{"formula": "a-SiO2 slab with 4.1 surface OH per nm²", "case": "reaction Ru(tmm)(CO)3 → Ru(tmm)(CO)2* + CO (Ru(tmm)(CO)3 = tricarbonyl(trimethylenemethane)ruthenium) at a full inhibitor layer of HCOOH (bound by HCOOH + OH* → CHO2* + H2O; 4.1 per nm²), 1.45 nm² cell", "xc": "rev-vdW-DF2//r²SCAN+rVV10", "remark": "not checked against measurements; an unconfirmed saddle; one patch of a glass that a learned potential made; the slab has a lower form", "apparent barrier (transition state vs. separated reactants) [eV]": 1.36, "surface reaction barrier starting from the adsorbed state [eV]": 1.83, "inhibitor-induced shift in transition-state energy (inhibited minus uninhibited surface, each at its best site) [eV]": 0.27}
{"formula": "bare Ru(0001)", "case": "reaction HfCl4 → HfCl3* + Cl* at a full inhibitor layer of methanesulfonic acid (bound by MeSO3H → CH3SO3* + ½ H2; 5.7 per nm²), less one molecule per cell,, 1.57 nm² cell", "xc": "optB88-vdW//r²SCAN+rVV10", "remark": "not checked against measurements; a lower path may exist; from a constrained structure, not a true saddle; includes a rearrangement of the surface; the inhibitors move aside, over an unknown barrier; the top may be a constrained point on the way into the layer", "apparent barrier (transition state vs. separated reactants) [eV]": -0.36, "inhibitor-induced shift in transition-state energy (inhibited minus uninhibited surface, each at its best site) [eV]": 1.89}
{"formula": "a-Al2O3 slab with 7.2 surface OH per nm²", "case": "reaction O-H* + MoOF4 → O-MoOF3* + HF at a full inhibitor layer of aniline (bound by aniline + OH* → C6H6N* + H2O; 4.5 per nm²), 1.11 nm² cell", "xc": "rev-vdW-DF2//r²SCAN+rVV10", "remark": "not checked against measurements; from a constrained structure, not a true saddle; one patch of a glass that a learned potential made; the slab has a lower form; the true top may be higher", "apparent barrier (transition state vs. separated reactants) [eV]": 1.72, "surface reaction barrier starting from the adsorbed state [eV]": 2.11, "inhibitor-induced shift in transition-state energy (inhibited minus uninhibited surface, each at its best site) [eV]": 2.75}
{"formula": "amorphous Si3N4, surface groups: 4.3 NH2/nm² + 4.3 NH/nm²", "case": "reaction N-H* + Hf(MeCp)2Me(OMe) → N-Hf(MeCp)2(OMe)* + CH4 (Hf(MeCp)2Me(OMe) = methoxo(methyl)bis(methylcyclopentadienyl)hafnium) at a full inhibitor layer of acetic acid (bound by AcOH + NH2* → C2H3O2* + NH3; 4.3 per nm²), 1.16 nm² cell", "xc": "ωB97M-V//r²SCAN+rVV10", "remark": "not checked against measurements; a spectator ligand has slipped on or left its metal; its edge-sharing tetrahedra may be unusually reactive; one patch of a glass that a learned potential made; the slab has a lower form", "apparent barrier (transition state vs. separated reactants) [eV]": 1.79, "surface reaction barrier starting from the adsorbed state [eV]": 2.77, "inhibitor-induced shift in transition-state energy (inhibited minus uninhibited surface, each at its best site) [eV]": 1.82, "energy change of reaction from isolated reactants to adsorbed products [eV]": 0.39, "reaction energy from the separated reactants to the separated products [eV]": -0.40}
{"formula": "clean (110) surface of tungsten", "case": "reaction HfCp(NMe2)3 → C11H22HfN3* + H* (by C-H scission; HfCp(NMe2)3 = (cyclopentadienyl)tris(dimethylamido)hafnium) at a full inhibitor layer of benzotriazole (bound by benzotriazole → C6H5N3*; 2.0 per nm²), less one molecule per cell,, 1.48 nm² cell", "xc": "optB88-vdW//r²SCAN+rVV10", "remark": "not checked against measurements", "apparent barrier (transition state vs. separated reactants) [eV]": -1.05, "surface reaction barrier starting from the adsorbed state [eV]": 0.95, "inhibitor-induced shift in transition-state energy (inhibited minus uninhibited surface, each at its best site) [eV]": 1.47, "energy change of reaction from isolated reactants to adsorbed products [eV]": -2.15}
{"formula": "a-HfO2 slab with 6.7 surface OH per nm²", "case": "reaction Hf(NMe2)4 → HfC8H24N4(H)* (in which the surface's O-H bond parts, with what it took from the surface in brackets; Hf(NMe2)4 = tetrakis(dimethylamido)hafnium) at a full inhibitor layer of butanethiol (bound by BuSH + OH* → C4H9S* + H2O; 3.3 per nm²), less one molecule per cell,, 1.19 nm² cell", "xc": "rev-vdW-DF2//r²SCAN+rVV10", "remark": "not checked against measurements; from a constrained structure, not a true saddle; one patch of a glass that a learned potential made", "apparent barrier (transition state vs. separated reactants) [eV]": -0.71, "inhibitor-induced shift in transition-state energy (inhibited minus uninhibited surface, each at its best site) [eV]": 1.16}